At the r2SCAN+rVV10 level, ordered Hg0.75Zn0.25Te in P-43m, #215 shows a density of 7.42 g/cm³, an energy above competing phases of 7 meV/atom and a cohesive energy of 1.99 eV/atom.

At the r2SCAN+rVV10 level, Ba2BiCl in R-3m, #166 shows a density of 5.45 g/cm³, an energy above competing phases of 96 meV/atom and a cohesive energy of 3.91 eV/atom.

According to DFT (r2SCAN), MgAl3 in Pm-3m has a density of 2.53 g/cm³, an energy above competing phases of 18 meV/atom, a cohesive energy of 3.11 eV/atom and a states at Fermi level of 0.33 per eV per atom.

According to DFT (r2SCAN), calcite-type ScBO3 has a density of 3.44 g/cm³, an energy above competing phases of -18 meV/atom and a cohesive energy of 7.02 eV/atom. When ScBO3 (R-3c) is measured, the density is 3.45 g/cm³ (calcite type).